Computed values

Crystal; Case; Functional; Remark; Average bond length of Al [Å]
polar orthorhombic (Pca21) ZrO2 with Al on 6.25% of the cation sites, Si on 3.12% of the cation sites and compensating vacancies on 1.56% of the O sites; stress-free, one quasi-random Zr29Al2SiO63 cell; r²SCAN+rVV10; the polar phase is strongly distorted; 1.888